{"formula": "a free-standing (-101) film of 8 cation layers cut from monoclinic (P21/c) HfO2", "case": "at -3% biaxial strain, bare", "xc": "r²SCAN+rVV10", "remark": "not checked against measurements", "surface energy γ (mean of both faces, relative to the equally strained crystal) [J/m2]": 1.79, "excess energy over the strain-free bulk monoclinic polymorph (P21/c) [meV per cation]": 528.4, "ΔE_bulk of the parent crystal at the same strain vs. the strain-free m-phase (P21/c) [meV per cation]": 71.7, "vacuum-level difference ΔE_vac between the two sides (absolute value) [eV]": 0.00}
{"formula": "a free-standing (211) film of 3 cation layers cut from antipolar orthorhombic (Pbca) ZrO2", "case": "indexed on a 10.1 × 5.3 × 5.1 Å cell, bare", "xc": "r²SCAN on r²SCAN+rVV10 geometries", "remark": "not checked against measurements", "surface energy γ (mean of both faces) [J/m2]": 1.25, "energy measured from that of the bulk P21/c monoclinic structure [meV per cation]": 630.2, "bulk energy of the parent phase with respect to monoclinic P21/c bulk [meV per cation]": 39.8, "vacuum-level difference ΔE_vac between the two sides (absolute value) [eV]": 0.00}
{"formula": "M-phase (P21/c) Hf0.5Zr0.5O2 (010) film with 6 layers of metal ions and vacuum on both sides", "case": "Hf and Zr in alternate planes, with 2 H2O taken up on each face per 27 Å² cell", "xc": "HSE06 on r²SCAN+rVV10 geometries", "remark": "the same calculation in r2SCAN+rVV10 missed its lab check", "surface energy γ (mean of both faces, relative to the crystal and free H2O at 0 K) [J/m2]": -0.10, "[E(slab + n H2O) − E(bare slab) − n E(H2O)]/n [eV]": -1.203}